{"compound": "monoclinic Br2 H3 I1 S3 Th3", "space_group": "No. 8", "method": "HSE06+D3(BJ)", "calculated smallest valence-to-conduction band gap at the same k-point [eV]": 4.298, "G_Hill [GPa]": 25.14, "aggregate Young's modulus Y (VRH) [GPa]": 62.69, "Poisson's ratio (Hill)": 0.247}
{"compound": "rhombohedral C1 Ge1 Si3", "space_group": "No. 160", "method": "DFT (PBEsol)", "ΔE_f [eV per atom]": 0.36}
{"compound": "gamma-TiCu", "space_group": "No. 129", "system": "(110) biaxial strain, ε_∥ = +3%, ε_⊥ = 0", "method": "EAM (force field)", "remark": "without LO-TO splitting", "ω_max(Γ) [cm-1]": 242}
{"compound": "tetragonal Ni1 Ta1", "space_group": "No. 123", "method": "DFT (PBEsol)", "direction-averaged resistivity scaling figure of merit (ρ_0λ) [10⁻¹⁶ Ω m²]": 5.716, "ρλ perpendicular to the c-axis [10⁻¹⁶ Ω m²]": 5.436, "out-of-plane (c-axis) ρλ product [10⁻¹⁶ Ω m²]": 6.374, "Poisson's ratio (Hill)": 0.378, "polycrystalline longitudinal elastic wave velocity v_l [km s⁻¹]": 4.611, "v_t (polycrystal) [km s⁻¹]": 2.041}
{"compound": "monoclinic In1 Lu1 O8 Ta2", "space_group": "No. 8", "method": "LC-ωPBE", "calculated E_g [eV]": 11.18}
{"compound": "hexagonal AlB₂ (aluminium diboride)", "space_group": "No. 191", "system": "+2.4% uniaxial deformation along [11-20]", "method": "MACE-MPA-0 (machine-learned potential)", "E_strain [meV/atom]": 4.493, "σ_uniaxial (tensile > 0) [GPa]": 6.998}
{"compound": "tetragonal Al1 H1 O3 Sr2", "space_group": "No. 107", "system": "ε_biax = -3% in the (110) plane", "method": "DFT (r2SCAN)", "strain component in the direction normal to (110) [%]": 1.062}
{"compound": "orthorhombic Rh1 W1", "space_group": "No. 51", "system": "ε_biax = +2.4% in the (010) plane", "method": "PET-OMat-S (machine-learned potential)", "V/N [Å³ per atom]": 15.4}